Rb2Sr2AsSb (space group P4mm) by PET-MAD-S 1.6 (machine-learned potential) (remark: without LO-TO splitting) => maximum zone-center phonon frequency (no LO-TO splitting) 150 cm⁻¹
LaIr2GeSi (space group I4mm) by PET-OMat-S (machine-learned potential) => bulk modulus B 133 GPa
PbScAgO4 (space group No. 82) by SevenNet-l3i5 (machine-learned potential) => min. optical phonon freq. at Γ (imag. as negative) 56.01 cm⁻¹
CaZrP2 (space group R-3m) by HSE06 (remark: doubtful: it includes the strain energy of another functional's geometry) => enthalpy of formation -1.4 eV/atom